DFT results

At the r2SCAN level, orthorhombic Ga₄Na₉ (No. 63) (-4.5% biaxial strain in the (001) plane) shows a density of states within about 0.4 eV of the Fermi energy of 0.426 states/eV per atom and a mean in-plane normal stress in the tension-positive convention of -2.436 GPa.

At the PBE level, NbTi3O8 (C2/m) (remark: doubtful) shows a density of states within about 0.4 eV of the Fermi energy of 0.358 states/eV per atom and an electron spin polarization in an energy window around E_F of 22.90 %.

At the LDA level, orthorhombic LiMoO₅P (No. 62) (-0.5% biaxial strain in the (100) plane) shows a density of states within about 0.4 eV of the Fermi energy of 0.270 states/eV per atom, an electron spin polarization in an energy window around E_F of 11.91 %, a largest atomic spin magnetic moment of 0.767 μB, a strain energy per atom of 0.533 meV atom⁻¹ and a mean in-plane normal stress in the tension-positive convention of -1.658 GPa.

At the PBEsol level, rhombohedral Al₂As₄ScY (No. 166) shows a density of states within about 0.4 eV of the Fermi energy of 0.283 states/eV per atom.

At the optB86b-vdW level, cubic palladium diselenide (No. 205) (+1.5% biaxial strain in the (110) plane) shows a density of states within about 0.4 eV of the Fermi energy of 0.583 states/eV per atom.

At the PBEsol level, hexagonal C₂GeSi₃ (No. 186) shows a density of states within about 0.4 eV of the Fermi energy of 0.252 states/eV per atom.

At the r2SCAN+rVV10 level, orthorhombic BiSbTe₄ (No. 31) shows a density of states within about 0.4 eV of the Fermi energy of 0.651 states/eV per atom.

According to LDA, hexagonal Ni₆Si₆Zr (No. 191) (+1.5% uniaxial strain along [0001]) has a density of states within about 0.4 eV of the Fermi energy of 0.587 states/eV per atom.

At the LDA level, cubic Ga₄Mn (No. 229) (remark: doubtful) shows a density of states within about 0.4 eV of the Fermi energy of 0.425 states/eV per atom.

According to r2SCAN, hexagonal Al₅Co₂ (No. 194) (+3% biaxial strain in the (0001) plane, other dimensions held) has a density of states within about 0.4 eV of the Fermi energy of 0.291 states/eV per atom, a strain energy per atom of 23.88 meV atom⁻¹ and a mean in-plane normal stress in the tension-positive convention of 8.934 GPa.

According to PBEsol, cubic CaMgO₈Pt₆ (No. 200) (+3% biaxial strain in the (110) plane) (remark: doubtful) has a density of states within about 0.4 eV of the Fermi energy of 0.248 states/eV per atom.

According to PBEsol, PtAl (P4/mmm) (on the lattice of PtFe) has a density of states within about 0.4 eV of the Fermi energy of 0.258 states/eV per atom.